DFT results

According to r2SCAN+rVV10, Y₄Bi₂AsSe in P2/m, monoclinic has an E_form of -1.5 eV per atom.
At the r²SCAN level, Y3RhGa3Si2 in P-62m shows a calculated energy band gap of 0.0 eV.
At the r2SCAN+rVV10 level, RbAuPuSe3 in Cmcm shows a ΔE_hull of 0.0 meV/atom, an atomisation energy per atom of 4.01 eV per atom, a theoretical density of 7.57 g/cm3 and an energy of formation including the spin-orbit interaction of -1.281 eV per atom.
According to r2SCAN with spin–orbit coupling, Rb4AgAuAs2 in C2/m has a magnitude of the valence-band spin splitting of 0.00 meV, a coefficient α of the SOC-induced valence-band spin splitting of 0.00 eV Å, a spin splitting of the conduction band of 0.00 meV and a conduction band spin splitting parameter αc of 0.00 eV Å.
According to r²SCAN, RuAgAs in P4/nmm has a 4p orbital population per As atom (occupied states) of 3.5 and a mean energy of the filled arsenic 4p states measured from the Fermi level of -4.45 eV.
According to r²SCAN, Zr2NiRuBi2 in I-42d has a ⟨V_Bader⟩(Zr) of 15.7 Å3, a ⟨V_Bader⟩(Ni) of 17.1 Å3, a ⟨V_Bader⟩(Ru) of 22.3 Å3 and a ⟨V_Bader⟩(Bi) of 27.9 Å3.
At the r²SCAN level, Gd7Pt3 in P63mc shows a total DOS at the Fermi energy calculated with SOC of 0.67 per eV per atom.
At the r2SCAN+rVV10 level, YSnBr₅ in P2₁/m, monoclinic shows a calculated energy band gap of 2.8 eV.
At the r2SCAN+rVV10 level, Tl₆MnNbS₈ in P-43m, cubic shows a ΔE_hull of 46 meV/atom, an atomisation energy per atom of 3.67 eV per atom, a theoretical density of 6.28 g/cm3 and an energy of formation including the spin-orbit interaction of -0.555 eV per atom.
According to r²SCAN, Ca₅Sn₃ in P6₃/mcm, hexagonal has an avg. Im ε_inter for λ from 800 to 2500 nm of 12.
According to r²SCAN, Nb₄WRh in P2/m, monoclinic has a total DOS at the Fermi energy calculated with SOC of 0.74 per eV per atom and a cohesive energy Ec including the spin-orbit interaction of 6.56 eV per atom.
At the r²SCAN level, Rh7Ir4Pt in P-1 shows a Bader partial charge averaged over Rh sites of 0.09 e, a Bader partial charge averaged over Ir sites of -0.09 e and a Bader partial charge averaged over Pt sites of -0.29 e.
At the r2SCAN+U level, RaFeO2Br in Cmcm shows an energy offset ΔE to the next same-spin valence band of 0.53 eV.
At the r2SCAN+U level, KU(BO₃)₂ in R-3, rhombohedral shows a shortest B–O bond length of 1.37 Å, a shortest U–O bond length of 2.15 Å and a shortest K–O bond length of 2.82 Å.
At the r2SCAN+rVV10 shifted to the HSE06 gap level, LiAgGaBr₅ in C2/c, monoclinic shows a RI at 589 nm (16° from the c axis) of 1.91, a n(589 nm) at 40° from the a axis of 1.95 and a real part of the refractive index for E ∥ b at 589 nm of 1.99.
At the r²SCAN level, Sc₆PtP₂S₃ in C2/m, monoclinic shows an Im ε_inter at ħω = 3 eV of 7.6 and an Im ε_inter at ħω = 5 eV of 8.8.